Task: estimate the r2SCAN result for an In atom (neighbours O at 2.06, 2.11, 2.17 and 2.24 Å; H at 1.88 Å; nearest metal Ga at 3.22 Å; 1.88 Å from the defect) at an O vacancy holding two H (charge 0; as two H on metals; the missing O was bonded to 4 In; nearest metals In at 2.2 Å, In at 2.2 Å, In at 2.3 Å, In at 2.4 Å and Ga at 3.7 Å) in amorphous In-Ga oxide (In:Ga = 2:1) (remark: such values missed their lab check, which had only other elements; a learned potential made the glass).
Answer: ¹¹⁵In NQCC (C_Q) 144 MHz and asymmetry parameter η of the electric field gradient tensor 0.55

Q: What does r2SCAN give for an In atom (with a share of the trapped electrons; neighbours O at 2.16, 2.26, 2.28 and 2.29 Å; nearest metal In at 2.86 Å; 1.73 Å from the defect) at an O vacancy with one H 2.1 Å away (charge -1; as H on metal; the missing O was bonded to 3 In; the metals nearest to the vacant site are In at 1.7 Å, In at 1.8 Å, In at 2.2 Å, In at 3.6 Å and In at 3.9 Å) in amorphous indium zinc oxide with an atomic In:Zn ratio of 5:1 (remark: such values missed their lab check, which had only other elements; a learned potential made the glass; the structure isn't a minimum in HSE06; metals trap two of the electrons, and in HSE06 such forms are almost never as stable as charge +1; the sign means little, as η is near 1)?
A: The ¹¹⁵In NQCC (C_Q) is -156 MHz and the asymmetry parameter η of the electric field gradient tensor is 0.90.